Task: estimate the DFT-PBE result for Na3LiC2O6 [Cm, monoclinic].
Answer: mean electron mass 0.66 m_e

Task: estimate the r²SCAN+rVV10 result for Sn2BiNbO6 [R3, rhombohedral].
Answer: mean electron mass 1.06 m_e

Task: estimate the PBE+U result for LiFeF4 [Cmmm, orthorhombic] (remark: not the ground state; doubtful).
Answer: mean electron mass 5.13 m_e

Task: estimate the r²SCAN+rVV10 result for WMo3O12 [Amm2, orthorhombic] (remark: doubtful).
Answer: mean electron mass 0.28 m_e

Task: estimate the DFT-r2SCAN result for TaVSb2O10 [Cm] (remark: doubtful).
Answer: mean electron mass 0.70 m_e

Task: estimate the PW91 result for HgGeSe2 [Pmn21] (remark: doubtful: the k-points may have missed a band edge, or a crossing of bands).
Answer: mean electron mass 0.18 m_e

Q: What does rVV10 give for SnGeBi4Te8 [C2/m, monoclinic]?
A: The mean electron mass is 0.12 m_e.

Task: estimate the DFT (LDA) result for WMoS2Se2 [Pm].
Answer: mean electron mass 0.61 m_e

Q: What does PBE+D3 give for a sheet of Sb4Se3Te3 [C2/m, monoclinic] (2 monolayers) (remark: doubtful: the gap is so narrow that the bands may be inverted)?
A: The mean electron mass is 0.10 m_e.

Q: What does PBE+D3(BJ) give for matlockite-type SrFI?
A: The mean electron mass is 0.42 m_e.

Task: estimate the DFT-r2SCAN result for BaSrHfZrO6 [C2/c, monoclinic].
Answer: mean electron mass 0.58 m_e

Task: estimate the RPBE result for a sheet of α-germanium monoselenide [Pnma, orthorhombic] (3 monolayers) (remark: doubtful).
Answer: mean electron mass 0.16 m_e

Q: What does PBEsol+D3 give for CdAlGaSe4 [I-4, tetragonal]?
A: The mean electron mass is 0.15 m_e.

Q: What does DFT-PBEsol give for Mg4Zn3O7 [C2/m, monoclinic]?
A: The mean electron mass is 0.28 m_e.

Q: What does DFT-PBEsol give for Cs3La2LuS6 [C2/m] (remark: doubtful)?
A: The mean electron mass is 0.53 m_e.

Task: estimate the DFT-PBEsol result for InGaP2N4O2 [P1, triclinic].
Answer: mean electron mass 0.52 m_e

Task: estimate the PBEsol+D3(BJ) result for Mg2CdCl6 [P-31m, trigonal].
Answer: mean electron mass 0.43 m_e

Task: estimate the GLLB-SC result for a sheet of HfZrS4 [C2/m, monoclinic] (2 monolayers) (remark: doubtful).
Answer: mean electron mass 0.55 m_e

Q: What does LDA (VWN) give for a sheet of CdI2-type MgI2 [P-3m1] (3 layers)?
A: The mean electron mass is 0.39 m_e.

Q: What does DFT-PBEsol give for Tl3VSeS3 [R3m, rhombohedral] (remark: doubtful)?
A: The mean electron mass is 1.16 m_e.

Task: estimate the DFT-PBE result for Sc6Ga2BAl3N12 [P31m, trigonal].
Answer: mean electron mass 0.34 m_e

Task: estimate the DFT (LDA) result for La2ScInO6 [P21/c].
Answer: mean electron mass 0.86 m_e

Task: estimate the DFT-PBEsol result for Sc3In2N5 [C2/m].
Answer: mean electron mass 0.52 m_e

Q: What does DFT-PBE give for NaLiI6O16 [P-4, tetragonal] (remark: doubtful)?
A: The mean electron mass is 1.29 m_e.

Q: What does LDA+SOC give for CsKGe2I6 [R3m, rhombohedral]?
A: The mean electron mass is 0.25 m_e.

Q: What does DFT-PBEsol give for MgZn4CdO6 [Cm, monoclinic]?
A: The mean electron mass is 0.15 m_e.

Q: What does DFT (LDA) give for HfSSe [P3m1, trigonal]?
A: The mean electron mass is 0.46 m_e.

Q: What does DFT-PBE give for Si3Ge9N16 [P1]?
A: The mean electron mass is 0.33 m_e.

Q: What does LAK give for Y2In2Ga3AlN8 [Pm, monoclinic]?
A: The mean electron mass is 0.19 m_e.

Task: estimate the DFT (LDA) result for CdMgZn4Se6 [P3m1, trigonal].
Answer: mean electron mass 0.10 m_e

Task: estimate the vdW-DF-cx result for Cs2Y2Hg2Se5S [Amm2, orthorhombic].
Answer: mean electron mass 0.25 m_e

Task: estimate the PBE+D3(BJ) result for a sheet of HfSn2S6 [C2/m, monoclinic] (1L) (remark: doubtful).
Answer: mean electron mass 0.59 m_e